substitutional Ag on the Ti site in amorphous Ru50Ti50, mean over sites / RPBE on r2SCAN geometries (remark: the same calculation in r2SCAN missed its lab check; a learned potential made the glass; only 1 site gave a value; sites were chosen for an easy hop of the host's atom) / vacancy-hop activation energy relative to Ti self-diffusion (migration barrier difference minus binding energy): -0.48 eV